DFT results

Task: estimate the PET-OMAD-S+D3(BJ) (machine-learned potential) result for NaLiS [P63/mmc].
Answer: elastic stiffness c44 34.27 GPa, VRH Poisson's ratio 0.210, vL (polycrystal) 5.983 km s⁻¹, shear sound speed (polycrystalline) 3.624 km s⁻¹ and Debye temperature from elastic constants 473.6 K

Q: What does r2SCAN give for hexagonal ZrCo₆Ge₄Si₂ [#187]?
A: The density of states within about 0.4 eV of the Fermi energy is 0.569 states/eV per atom.